Computed values

We ran DFT (r2SCAN) on monoclinic VCoPd in C2/m, no. 12 and found that its mean Bader charge on vanadium atoms is 1.11 e, its mean Bader charge on cobalt atoms is -0.39 e and its mean Bader charge on palladium atoms is -0.72 e.
We ran DFT (r2SCAN) on monoclinic Sr2Pd3Ga2 in C2/m, no. 12 and found that its mean Bader charge on strontium atoms is 1.34 e, its mean Bader charge on palladium atoms is -0.87 e and its mean Bader charge on gallium atoms is -0.03 e.
We ran r2SCAN+rVV10 on tetragonal K2ThBr2Cl4 in I4/mmm, no. 139 and found that its mean Bader charge on potassium atoms is 0.90 e, its mean Bader charge on thorium atoms is 2.52 e, its mean Bader charge on bromine atoms is -0.71 e and its mean Bader charge on chlorine atoms is -0.73 e.
When tetragonal Sr2Zn4In3Ge in P-4m2, no. 115 is calculated with DFT (r2SCAN), the mean Bader charge on strontium atoms is 1.38 e, the mean Bader charge on zinc atoms is -0.26 e, the mean Bader charge on indium atoms is -0.36 e and the mean Bader charge on germanium atoms is -0.65 e.
We ran DFT (r2SCAN) on tetragonal La2Fe14B in P42/mnm, no. 136 and found that its mean Bader charge on lanthanum atoms is 1.31 e, its mean Bader charge on iron atoms is -0.12 e and its mean Bader charge on boron atoms is -0.92 e.
We ran r2SCAN+rVV10 on triclinic C8H13Cl2N5O4Zn in P-1, no. 2 and found that its mean Bader charge on zinc atoms is 1.23 e, its mean Bader charge on carbon atoms is 0.95 e, its mean Bader charge on oxygen atoms is -1.21 e, its mean Bader charge on nitrogen atoms is -1.31 e, its mean Bader charge on hydrogen atoms is 0.31 e and its mean Bader charge on chlorine atoms is -0.68 e.
When rhombohedral Zr2B in R3m, no. 160 is calculated with DFT (r2SCAN), the mean Bader charge on zirconium atoms is 0.50 e and the mean Bader charge on boron atoms is -0.95 e.
When monoclinic IrBi2 in P21/c, no. 14 is calculated with r2SCAN+rVV10, the mean Bader charge on iridium atoms is -0.77 e and the mean Bader charge on bismuth atoms is 0.38 e.
When cubic Rb2NaCrBr6 in Fm-3m, no. 225 is calculated with r2SCAN+U+rVV10, the mean Bader charge on rubidium atoms is 0.88 e, the mean Bader charge on sodium atoms is 0.87 e, the mean Bader charge on chromium atoms is 1.52 e and the mean Bader charge on bromine atoms is -0.69 e.
We ran DFT (r2SCAN) on Y6GaSn2 in P-62m and found that its mean Bader charge on yttrium atoms is 1.28 e, its mean Bader charge on gallium atoms is -2.79 e and its mean Bader charge on tin atoms is -2.44 e.
When Ba2In in Pnma is calculated with DFT (r2SCAN), the mean Bader charge on barium atoms is 0.98 e and the mean Bader charge on indium atoms is -1.96 e.
We ran r2SCAN+rVV10 on trigonal WMoTe2Se2 in P3m1, no. 156 and found that its mean Bader charge on tungsten atoms is 0.95 e, its mean Bader charge on molybdenum atoms is 0.86 e, its mean Bader charge on tellurium atoms is -0.32 e and its mean Bader charge on selenium atoms is -0.59 e.